| Compound | Symmetry | System | Functional | Density of states within about 0.4 eV of the Fermi energy [states/eV per atom] |
|---|---|---|---|---|
| Hf5Te4 | I4/m | lanthanum at the hafnium position (12-fold site), 1 out of 15 | DFT-r2SCAN | 0.582 |